1. bare molybdenum(110), reaction MoO2Cl2 → MoOCl2* + O* at a full inhibitor layer of 1-hexyne (bound by BuCCH → C6H9* + ½ H2; 5.9 per nm²), 1.54 nm² supercell, gas pressure 10 Pa: transition-state theory on r2SCAN+rVV10 (remark: not checked against measurements; from a constrained structure, not a true saddle; the inhibitors move aside, over an unknown barrier; the top may be a constrained point on the way into the layer; with estimated vibrations) common logarithm of the net per-site reaction rate in s⁻¹ at 250 °C, competition from other reactions ignored -20.7, common logarithm of the net per-site reaction rate in s⁻¹ at 400 °C, competition from other reactions ignored -16.2, common logarithm of the net per-site reaction rate in s⁻¹ at 550 °C, competition from other reactions ignored -13.3
2. bare Cu(111), reaction Ru(dmbd)(CO)3 → Ru(dmbd)(CO)2* + CO* (Ru(dmbd)(CO)3 = tricarbonyl(2,3-dimethylbutadiene)ruthenium) at a full inhibitor layer of pyridine (bound by pyridine → C5H4N* + ½ H2; 4.7 per nm²), less one molecule per cell,, 1.48 nm² cell, gas at 10 Pa: transition-state theory on optB88-vdW//r2SCAN+rVV10 (remark: not checked against measurements; an unconfirmed saddle; the product can fall back, so it assumes a further step that takes 1 s; with estimated vibrations) common logarithm of the net per-site reaction rate in s⁻¹ at 150 °C, competition from other reactions ignored -16.4, common logarithm of the net per-site reaction rate in s⁻¹ at 250 °C, competition from other reactions ignored -14.5, common logarithm of the net per-site reaction rate in s⁻¹ at 350 °C, competition from other reactions ignored -14.7
3. amorphous SiO2 with 4.1 OH per nm², reaction O-[C3H9Si]* + RuCp2 → O-Ru(C5H5)* + [C3H9Si]C5H5 (RuCp2 = bis(cyclopentadienyl)ruthenium) at a full inhibitor layer of (dimethylamino)trimethylsilane (bound by SiMe3(NMe2) + H* → SiC3H9* + C2H7N; 2.8 per nm²), less one molecule per cell,, 1.45 nm² cell, gas at 10 Pa: transition-state theory on rev-vdW-DF2//r2SCAN+rVV10 (remark: not checked against measurements; a higher saddle may lie on the way; an unconfirmed saddle; one patch of a glass that a learned potential made; the slab has a lower form; with estimated vibrations) common logarithm of the net per-site reaction rate in s⁻¹ at 150 °C, competition from other reactions ignored -40.6, common logarithm of the net per-site reaction rate in s⁻¹ at 250 °C, competition from other reactions ignored -33.0, common logarithm of the net per-site reaction rate in s⁻¹ at 350 °C, competition from other reactions ignored -27.8
4. amorphous Si₃N₄ with surface densities of 4.3 NH₂ and 4.3 NH per nm², reaction [CHO2]* + Mo(CO)6 → [CHO2]Mo(CO)5* + CO at a full inhibitor layer of HCOOH (bound by HCOOH + NH2* → CHO2* + NH3; 4.3 per nm²), less one molecule per cell,, 1.16 nm² supercell, gas pressure 10 Pa: transition-state theory on r2SCAN+rVV10 (remark: not checked against measurements; its edge-sharing tetrahedra may be unusually reactive; one patch of a glass that a learned potential made; the slab has a lower form; with estimated vibrations) common logarithm of the net per-site reaction rate in s⁻¹ at 150 °C, competition from other reactions ignored -7.3, common logarithm of the net per-site reaction rate in s⁻¹ at 250 °C, competition from other reactions ignored -5.8, common logarithm of the net per-site reaction rate in s⁻¹ at 350 °C, competition from other reactions ignored -4.7
5. amorphous HfO2 with 6.7 OH per nm², reaction C3H9OSi* + H2O → C3H10OSi + OH* at a full inhibitor layer of methoxytrimethylsilane (bound by SiMe3(OMe) + H* → SiC3H9* + CH4O; 2.5 per nm²), 1.19 nm² cell, gas at 10 Pa: transition-state theory on r2SCAN+rVV10 (remark: this method missed its lab check on layers' densities and losses; one patch of a glass that a learned potential made) common logarithm of the net per-site reaction rate in s⁻¹ at 150 °C, competition from other reactions ignored -0.2, common logarithm of the net per-site reaction rate in s⁻¹ at 250 °C, competition from other reactions ignored 0.0, common logarithm of the net per-site reaction rate in s⁻¹ at 350 °C, competition from other reactions ignored 0.0, common logarithm of the net per-site reaction rate in s⁻¹ at 450 °C, competition from other reactions ignored 0.1
6. H-passivated Si(110) with a single H bonded to every outermost Si atom, reaction PH2(tBu) → PH(tBu)* + H* (opening one of the surface's Si-Si bonds; PH2(tBu) = (tert-butyl)phosphine), 1.25 nm² supercell, gas pressure 10 Pa: transition-state theory on ωB97M-V//r2SCAN+rVV10 (remark: r2SCAN+rVV10 missed its lab check on sticking probabilities; the product can fall back, so it assumes a further step that takes 1 s) common logarithm of the net per-site reaction rate in s⁻¹ at 150 °C, competition from other reactions ignored -18.4, common logarithm of the net per-site reaction rate in s⁻¹ at 250 °C, competition from other reactions ignored -15.0, common logarithm of the net per-site reaction rate in s⁻¹ at 350 °C, competition from other reactions ignored -13.5, common logarithm of the net per-site reaction rate in s⁻¹ at 450 °C, competition from other reactions ignored -13.4
7. bare W(110), reaction Mo(NtBu)2(NMe2)2 → Mo(NtBu)(NMe2)2* + NtBu* (Mo(NtBu)2(NMe2)2 = bis(tert-butylimido)bis(dimethylamido)molybdenum) at a full inhibitor layer of pyridine (bound by pyridine → C5H4N* + ½ H2; 4.7 per nm²), less one molecule per cell,, 1.48 nm² cell, gas at 10 Pa: transition-state theory on optB88-vdW//r2SCAN+rVV10 (remark: not checked against measurements; from a constrained structure, not a true saddle; the final products' energy is unknown; the inhibitors move aside, over an unknown barrier; with estimated vibrations) common logarithm of the net per-site reaction rate in s⁻¹ at 150 °C, competition from other reactions ignored -55.4, common logarithm of the net per-site reaction rate in s⁻¹ at 250 °C, competition from other reactions ignored -46.1, common logarithm of the net per-site reaction rate in s⁻¹ at 350 °C, competition from other reactions ignored -39.7
8. bare Ru(0001), reaction [C6H5N]H* + Hf(OtBu)4 → [C6H5N]Hf(OtBu)3* + tBuOH (Hf(OtBu)4 = tetrakis(tert-butoxo)hafnium) at a full inhibitor layer of aniline (bound by aniline → C6H6N* + ½ H2; 1.9 per nm²), 1.57 nm² cell, gas at 10 Pa: transition-state theory on rev-vdW-DF2//r2SCAN+rVV10 (remark: not checked against measurements; with estimated vibrations) common logarithm of the net per-site reaction rate in s⁻¹ at 150 °C, competition from other reactions ignored -1.9, common logarithm of the net per-site reaction rate in s⁻¹ at 250 °C, competition from other reactions ignored -2.3, common logarithm of the net per-site reaction rate in s⁻¹ at 350 °C, competition from other reactions ignored -2.7